- diamond cubic Si [Fd-3m], C_Si-Sb_Si associate, charge 0, spin 1/2, about C3v symmetry, nucleus: Si with 4 Si at 2.35 to 2.37 Å, 3.49 Å from the atom with the most spin, mean of 3 alike: HSE06 (remark: the isotropic part lacks core polarization) ²⁹Si isotropic hyperfine coupling constant -12.4 MHz, ²⁹Si anisotropic HFCC A_aniso (A∥ = A_iso + 2A_aniso) -0.85 MHz